Computed values

1. TbCd2 [P6/mmm]: DFT (r2SCAN) E<sub>f</sub> -0.39 eV/atom
2. C<sub>8</sub>H<sub>16</sub>Cl<sub>2</sub>S<sub>2</sub>Se [C2/c, No. 15]: r²SCAN+rVV10 E<sub>f</sub> -0.20 eV/atom
3. NiCu<sub>2</sub>Au [I4/mmm, No. 139]: DFT (r2SCAN) density of states at the Fermi level 0.48 per eV per atom
4. Rh<sub>2</sub>Cu<sub>2</sub>Zn<sub>3</sub> [R-3m, No. 166]: DFT (r2SCAN) worst-axis resistivity scaling figure of merit ρ<sub>0</sub> × λ 13.2 ×10⁻¹⁶ Ω m²
5. VRh<sub>5</sub>Pt<sub>6</sub> [Immm, No. 71]: DFT (r2SCAN) electron occupation of the 3d subshell per vanadium atom 3.7, occupied V 3d band centre relative to E<sub>F</sub> -2.54 eV, electron occupation of the 4d subshell per rhodium atom 8.2, occupied Rh 4d band centre relative to E<sub>F</sub> -2.76 eV, electron occupation of the 5d subshell per platinum atom 8.8, occupied Pt 5d band centre relative to E<sub>F</sub> -3.99 eV
6. MgCo<sub>4</sub>In<sub>6</sub> [I-42m, No. 121]: DFT (r2SCAN) D<sub>calc</sub> 7.36 g/cc
7. TaNb<sub>6</sub>Mo [Cmmm, No. 65]: DFT (r2SCAN) theoretical band-gap energy 0.00 eV
8. Pt<sub>6</sub>AuZn [P4/mmm, No. 123]: DFT (r2SCAN) ω<sub>p</sub> 5.52 eV, rms electron group velocity at E<sub>F</sub> 4.53 ×10⁵ m/s, figure of merit ρ<sub>0λ</sub> 8.14 ×10⁻¹⁶ Ω m², lowest plasma frequency ω<sub>p</sub> 5.51 eV, largest principal value of ω<sub>p</sub> 5.54 eV, electrical resistivity times electron mean free path (ρ·λ) for transport along the best axis 8.11 ×10⁻¹⁶ Ω m²
9. CuGaSn [R-3m, No. 166]: DFT (r2SCAN) bulk modulus B<sub>0</sub> 79 GPa
10. TaNiRhCu [I-4m2, No. 119]: DFT (r2SCAN) EFG tensor eigenvalue V<sub>zz</sub> for Ta -4.57 ×10²¹ V/m², η of the EFG at Ta 0.00, Ta NQCC (absolute value) 350 MHz, highest Ta NQR frequency 75.0 MHz, EFG tensor eigenvalue V<sub>zz</sub> for Ni 0.85 ×10²¹ V/m², η of the EFG at Ni 0.00
11. Hf<sub>4</sub>MnBi<sub>2</sub> [I4/mcm, No. 140]: DFT (r2SCAN) electron occupation of the 5d subshell per hafnium atom 3.1, occupied Hf 5d band centre relative to E<sub>F</sub> -2.08 eV, electron occupation of the 3d subshell per manganese atom 5.8, occupied Mn 3d band centre relative to E<sub>F</sub> -2.35 eV, electron occupation of the 6s subshell per bismuth atom 1.7, occupied Bi 6s band centre relative to E<sub>F</sub> -11.36 eV
12. BaMg<sub>2</sub>InSn [P4/nmm, No. 129]: DFT (r2SCAN) In NQCC (absolute value) 267 MHz, highest In NQR frequency 44.4 MHz, EFG tensor eigenvalue V<sub>zz</sub> for Sn 1.80 ×10²¹ V/m², η of the EFG at Sn 0.00